{"compound": "VRu2IrO8", "space_group": "Cmm2", "method": "PBE", "density of electronic states g(E) within roughly 0.4 eV on either side of the Fermi level [states/eV per atom]": 0.503}
{"compound": "AlB₂Sb₃", "space_group": "P3m1", "method": "LDA", "density of electronic states g(E) within roughly 0.4 eV on either side of the Fermi level [states/eV per atom]": 0.354}
{"compound": "ordered Sn₀.₂₅Ge₀.₇₅S₀.₂₅Se₀.₇₅", "space_group": "Pm", "system": "uniaxially strained by +1.2% along [010]", "method": "rSCAN", "calculated VBM–CBM gap [eV]": 0.9}
{"compound": "ordered BaHf₀.₅Zr₀.₅Te₃", "space_group": "P-3m1", "system": "P = 1 GPa", "method": "PBE", "density of electronic states g(E) within roughly 0.2 eV on either side of the Fermi level [states/eV per atom]": 0.373}
{"compound": "NbAlN₂", "space_group": "R-3m", "method": "r2SCAN", "calculated VBM–CBM gap [eV]": 0.0}
{"compound": "InNaI₂O₆", "space_group": "Pc", "method": "PBEsol", "remark": "doubtful", "direction-averaged hole mass mh (harmonic mean) [mₑ]": 1.512}
{"compound": "MoIrLi₂O₆", "space_group": "R3", "method": "PBEsol", "V/N [A^3/atom]": 10}
{"compound": "PtRhRu₂", "space_group": "P3m1", "method": "PBE", "E_form [eV per atom]": 0.0}
{"compound": "Mo6SbS8", "space_group": "R-3", "system": "+3% biaxial strain in the (0001) plane", "method": "r2SCAN", "strain perpendicular to the (0001) plane [%]": -1.285}
{"compound": "Cd₃SeTe₂", "space_group": "Cm", "system": "ordering with Cm symmetry, 39% of pairs unlike", "method": "PBEsol", "calculated VBM–CBM gap [eV]": 0.5}
{"compound": "In₃Sb", "space_group": "Pmm2", "system": "biaxially strained by -2.4% in the (100) plane", "method": "r2SCAN", "V/N [A^3/atom]": 27}
{"compound": "Hf₂BiKO₆", "space_group": "Amm2", "method": "PBEsol", "direction-averaged hole mass mh (harmonic mean) [mₑ]": 1.721}